Computed values

TASK predicts that Se on the site of a dangling-bond As bonded to one As, one Ga and one In, near the Al2O3/As-terminated In0.5Ga0.5As(001) interface (0.9 Å into the In0.5Ga0.5As from interface 1, the upper As-terminated (001) face of In0.5Ga0.5As against Al2O3) (remark: one site in one model; shallow levels aren't counted; includes a wider rearrangement of the stack) has a charge state with minimum formation energy at the In0.5Ga0.5As VBM of 0.00 e and a favored charge state under n-type-limit conditions, EF = EC of In0.5Ga0.5As of -2 e.